A Zn atom (bonded to 4 O; 3.59 Å from the defect) at an O vacancy (charge +2; the missing O was bonded to 3 In; nearest metals In at 2.3 Å, In at 2.5 Å, In at 2.7 Å, In at 3.2 Å and Ga at 3.5 Å) in amorphous InGaZnO4 (cooled at 270 K/ps) was studied in LAK on r2SCAN geometries (remark: such values missed their lab check; a learned potential made the glass), where its nuclear quadrupole coupling constant C_Q of ⁶⁷Zn equals 24.6 MHz.
atomic F adsorbed on Rh(111) was studied in RPBE//rev-vdW-DF2 (remark: the same calculation in rev-vdW-DF2 missed its lab check on binding energies), where its harmonic Gibbs free energy of adsorption at 10 Pa and 200 °C equals -2.25 eV, its harmonic Gibbs free energy of adsorption at 10 Pa and 300 °C equals -2.04 eV and its harmonic Gibbs free energy of adsorption at 10 Pa and 400 °C equals -1.84 eV.